Calculated properties

formula, case, theory, remark, result
aqueous-phase reaction of NH3 with Si(SiH3)2(OH)-SiH3 (Si cluster model) that breaks the Si-Si bond, "3 further explicit waters, etchant at 1 mol/L, associative path", LC-ωPBE-D3(BJ)/SMD//B3LYP-D4, "this method missed its lab check; no saddle was found, so a constrained structure stands in for it", "Gibbs energy of the first transition state relative to the separated reactants (Si-N forms, 25 °C) 60.6 kJ/mol; Gibbs energy of the second transition state relative to the separated reactants (Si-Si breaks, 25 °C) 130.1 kJ/mol"
"α-In2Se3-type AlGaSe2Te monolayer, atomic planes Se/Al/Te/Ga/Se from bottom to top", "the polar form is the one with its fourfold metal below, in the reversed form with its fourfold metal above, on the polar form's lattice", r2SCAN, "not checked against measurements; the gap closes away from the polar form, so it's sensitive to the k-mesh; the polar form is unstable", energy relative to the polar form -361.20 meV per 5-atom cell